First-principles data

PET-MAD-S 1.6+D3(BJ) (machine-learned potential) run on Ba2ZnSeO6 (#225) finished: volume = 12.5 Å3/atom
DFT-LDA run on K2PtS2 (#36) finished: calculated smallest direct gap = 1.693 eV
RS-DDH run on Mg2SSe (R-3m), -1% biaxial strain in the (0001) plane finished: calculated band-gap energy = 3.06 eV
r2SCAN meta-GGA run on Sr2MnSnO6 (#87) finished: frequency of the lowest Γ-point optical mode (negative values denote imaginary frequencies) = 30.77 cm^-1
PET-OMat-S (machine-learned potential) run on Zr2Pt2GaBi (I-42d) finished: frequency of the lowest Γ-point optical mode (negative values denote imaginary frequencies) = 81.53 cm^-1, orientation-averaged phonon thermal conductivity at room temperature = 7.380 W/mK, κ_L perpendicular to c at room temperature = 7.546 W/mK, c-axis κ_lat at room temperature = 7.048 W/mK, direction-averaged lattice contribution to the thermal conductivity at room temperature with every element isotopically pure = 7.449 W/mK
optB86b-vdW run on ZrNbWN3 (#164) finished: ΔE_f = -1.09 eV per atom
DFT (PBEsol) run on Rb2Pt (#225) finished: Voigt-Reuss-Hill Poisson ratio ν_VRH = 0.306, longitudinal sound velocity v_l (polycrystalline) = 2.172 km/s, transverse sound velocity v_t of the polycrystalline aggregate = 1.147 km/s, Debye temperature from elastic constants = 112.8 K
DFT (PBEsol) run on Nb4CN (#65) finished: frequency of the lowest Γ-point optical mode (negative values denote imaginary frequencies) = -71.94 cm^-1
DFT (PBEsol) run on SrLaGa4 (#119) finished: N(E) within ~0.2 eV of E_F = 0.781 states/eV per atom, Voigt–Reuss–Hill shear modulus = 34.55 GPa, Hill Young's modulus E_H = 87.12 GPa, c11 = 81.81 GPa, c12 = 59.39 GPa, c13 = 31.88 GPa
HSE06 hybrid DFT run on Sr3GeO5 (#215) finished: volume = 16.6 Å3/atom
PET-OMat-S (machine-learned potential) run on Ag2InBS4 (#82), +3% biaxial strain in the (001) plane, other dimensions held finished: strain energy E_s = 15.16 meV/atom, direction-averaged in-plane stress σ_ip (positive for tension) = 3.624 GPa
HSE06 hybrid DFT run on TaPtAl2 (#65) finished: calculated band-gap energy = 0.00 eV
r2SCAN meta-GGA run on Sc2AlN3 (#12), +2.25% shear strain between [010] and [100] finished: frequency of the lowest Γ-point optical mode (negative values denote imaginary frequencies) = 52.52 cm^-1
r2SCAN meta-GGA run on Zn2AlNO2 (#36) (remark: without LO-TO splitting) finished: highest optical phonon frequency at Γ = 782 cm^-1
PET-OMAD-S (machine-learned potential) run on ZrCu2Ga (#225) finished: frequency of the lowest Γ-point optical mode (negative values denote imaginary frequencies) = 134.8 cm^-1
PBEsol+D3(BJ) run on BaZnAsI (#166) finished: ΔE_f = -1.23 eV per atom